Calculated properties

Task: estimate the r²SCAN result for Cs2TcO3F3 in P63mc, #186.
Answer: density 4.37 g/cm³, energy above competing phases -39 meV/atom and cohesive energy 4.41 eV/atom

Task: estimate the r²SCAN+rVV10 result for CuAlTe2 (copper aluminum telluride) in Pca21, #29.
Answer: density 5.14 g/cm³, energy above competing phases 76 meV/atom and cohesive energy 3.54 eV/atom
Measurements on CuAlTe2 (chalcopyrite, I-42d) find a density of 5.5 g/cm³.

Q: What does r²SCAN give for ScNbC2 (scandium niobium carbide) in R-3m, #166?
A: The density is 5.71 g/cm³, the energy above competing phases is -39 meV/atom, the cohesive energy is 7.16 eV/atom and the states at Fermi level is 0.13 per eV per atom.

Q: What does r²SCAN give for intermetallic Ti12Co14Al33 in R-3m, #166?
A: The density is 4.72 g/cm³, the energy above competing phases is 18 meV/atom, the cohesive energy is 4.59 eV/atom and the states at Fermi level is 0.54 per eV per atom.

Task: estimate the r²SCAN result for Na7O2(PO4) in Pna21, #33.
Answer: density 2.54 g/cm³, energy above competing phases 41 meV/atom and cohesive energy 3.89 eV/atom

Task: estimate the r²SCAN+rVV10 result for AgGa5S8 in P-4.
Answer: density 4.02 g/cm³, energy above competing phases 19 meV/atom and cohesive energy 3.81 eV/atom

Q: What does r²SCAN give for SiO2 in Ia-3?
A: The density is 2.64 g/cm³, the energy above competing phases is 21 meV/atom and the cohesive energy is 6.45 eV/atom.
As measured, SiO2 (amorphous, fused quartz glass) has a density of 2.2 g/cm³ (293 K). As measured, SiO2 (amorphous, silica glass) has a cohesive energy of 6.42 eV per atom (mean atomisation enthalpy).

Q: What does r²SCAN+rVV10 give for intermetallic NiPtAl2 in Fm-3m, #225?
A: The density is 9.78 g/cm³, the energy above competing phases is 41 meV/atom, the cohesive energy is 5.47 eV/atom and the states at Fermi level is 0.37 per eV per atom.

Task: estimate the r²SCAN result for K4Cu3NiS5 (potassium copper nickel sulfide) in Pm, #6.
Answer: density 2.55 g/cm³, energy above competing phases 56 meV/atom, cohesive energy 3.48 eV/atom and states at Fermi level 0.26 per eV per atom

Task: estimate the r²SCAN result for Al3RuO6 (aluminum ruthenium oxide) in R-3c, #167.
Answer: density 5.11 g/cm³, energy above competing phases 83 meV/atom and cohesive energy 6.08 eV/atom

Q: What does r²SCAN+rVV10 give for Ba3Ge2Si2Te in I-42m, #121?
A: The density is 4.69 g/cm³, the energy above competing phases is 42 meV/atom and the cohesive energy is 4.27 eV/atom.

Q: What does r²SCAN give for Cu3VTe3Se in R3m?
A: The density is 5.56 g/cm³, the energy above competing phases is 495 meV/atom, the cohesive energy is 3.09 eV/atom and the states at Fermi level is 0.10 per eV per atom.

Task: estimate the r²SCAN+rVV10 result for Ca4Be3(SeO4)F12 in P1, #1.
Answer: density 3.34 g/cm³, energy above competing phases 18 meV/atom and cohesive energy 5.29 eV/atom

Q: What does r²SCAN give for WNiBe in Imma?
A: The density is 12.54 g/cm³, the energy above competing phases is 79 meV/atom, the cohesive energy is 5.70 eV/atom and the states at Fermi level is 0.72 per eV per atom.

Q: What does r²SCAN give for Mg4Ag11Be in Pm-3m?
A: The density is 7.91 g/cm³, the energy above competing phases is 64 meV/atom, the cohesive energy is 2.70 eV/atom and the states at Fermi level is 0.30 per eV per atom.

Task: estimate the r²SCAN result for Rb4BaLa2ThO8 in Cmce, #64.
Answer: density 5.74 g/cm³, energy above competing phases 7 meV/atom and cohesive energy 5.37 eV/atom

Task: estimate the r²SCAN result for CsBaPd6Si2 (cesium barium palladium silicide) in P6/mmm, #191.
Answer: density 6.52 g/cm³, energy above competing phases 166 meV/atom, cohesive energy 4.11 eV/atom and states at Fermi level 0.34 per eV per atom

Q: What does r²SCAN+rVV10 give for AgS2 (silver sulfide) in P-1, #2?
A: The density is 4.62 g/cm³ and the cohesive energy is 3.07 eV/atom.

Task: estimate the r²SCAN result for Sr3Ta5O15 (strontium tantalum oxide) in P4/mbm, #127.
Answer: density 7.63 g/cm³, energy above competing phases 32 meV/atom, cohesive energy 7.06 eV/atom and states at Fermi level 0.11 per eV per atom

Task: estimate the r²SCAN result for Zr7Pb2C6 in R-3m.
Answer: density 7.63 g/cm³, energy above competing phases 51 meV/atom, cohesive energy 6.92 eV/atom and states at Fermi level 0.30 per eV per atom

Task: estimate the r²SCAN result for ZrAl4C4 in P-3m1.
Answer: density 3.86 g/cm³, cohesive energy 6.00 eV/atom and states at Fermi level 0.078 per eV per atom

Q: What does r²SCAN give for K3Fe2Co10As36 in P-3?
A: The density is 6.83 g/cm³, the energy above competing phases is 22 meV/atom, the cohesive energy is 3.48 eV/atom and the states at Fermi level is 0.25 per eV per atom.

Task: estimate the r²SCAN result for ZrMo2N4 in Pnnm.
Answer: density 7.07 g/cm³, cohesive energy 6.23 eV/atom and states at Fermi level 0.024 per eV per atom

Q: What does r²SCAN give for Mo2Tc2C3 (molybdenum technetium carbide) in P-6m2, #187?
A: The density is 9.35 g/cm³, the energy above competing phases is 13 meV/atom, the cohesive energy is 6.77 eV/atom and the states at Fermi level is 0.25 per eV per atom.

Task: estimate the r²SCAN+rVV10 result for W3TeS5 in Pm, #6.
Answer: density 7.86 g/cm³, energy above competing phases 20 meV/atom and cohesive energy 5.53 eV/atom

Task: estimate the r²SCAN+rVV10 result for Ni3Bi2S2 (nickel bismuth sulfide) in I213, #199.
Answer: density 8.72 g/cm³, energy above competing phases -21 meV/atom, cohesive energy 4.05 eV/atom and states at Fermi level 0.24 per eV per atom
When Ni3Bi2S2 (parkerite, Pmc21) is measured, the density is 8.4 g/cm³.

Q: What does r²SCAN give for Li31Zr16N31 in P3m1?
A: The density is 4.33 g/cm³, the energy above competing phases is 23 meV/atom and the cohesive energy is 4.99 eV/atom.

Q: What does r²SCAN give for LiAgMgZn3Al2O8 in P1?
A: The density is 4.60 g/cm³, the energy above competing phases is 62 meV/atom and the cohesive energy is 4.73 eV/atom.

Q: What does r²SCAN+rVV10 give for Sr3Lu2Si3O12 in Ia-3d, #230?
A: The density is 5.75 g/cm³, the energy above competing phases is -6 meV/atom and the cohesive energy is 6.66 eV/atom.

Q: What does r²SCAN+rVV10 give for CdMnTe2 (cadmium manganese telluride) in P-4m2, #115?
A: The density is 5.38 g/cm³, the energy above competing phases is 14 meV/atom and the cohesive energy is 2.98 eV/atom.

Q: What does r²SCAN give for Ti2Cu2GeSi in Pmn21, #31?
A: The density is 6.40 g/cm³, the energy above competing phases is 11 meV/atom, the cohesive energy is 4.80 eV/atom and the states at Fermi level is 0.57 per eV per atom.

Task: estimate the r²SCAN result for intermetallic HfMn2 in R-3m, #166.
Answer: density 10.25 g/cm³, energy above competing phases 40 meV/atom, cohesive energy 4.45 eV/atom and states at Fermi level 0.64 per eV per atom